Calculated properties

Within r²SCAN, CaMgNiH4 [No. 198] is found to have an electronic part of the relative permittivity (εel) of 6.48, an ionic dielectric constant of 17.0, a refr. index of 2.55, a birefringence of 0.000, a below-gap reflectance of 0.190 and an electronic polarizability of 11.6 Å³ per formula unit.